Within r²SCAN, Bi3(BF4)2F7 [P-42m] is found to have a relative Bi(s) contribution to the VB-edge states of 30 %.